First-principles data

| formula | space group | method | result |
|---|---|---|---|
| Hg₂Sb₂HBr | R3m | r²SCAN with spin-orbit coupling | VBM spin splitting (r2SCAN) 117 meV; r2SCAN spin splitting at the conduction band minimum 86 meV; valley splitting at the valence band maximum (r2SCAN) 117 meV |
| SrAl2Ge2 | P-3m1 | r2SCAN | density ρ 4.12 g/cc; formation energy ΔE_cp relative to the most competing phases -121 meV/atom; cohesive energy 3.84 eV atom⁻¹; density of states at the Fermi energy 0.05 per eV per atom |